Co$_{35}$Ta$_{65}$ with an amorphous structure, MQ structure, ferromagnetic initial magnetization | PBEsol (remark: a learned potential made the glass) | typical distance from Co to the nearest Co 2.44 Å | typical distance from Co to the nearest Ta 2.41 Å | typical distance from Ta to the nearest Ta 2.77 Å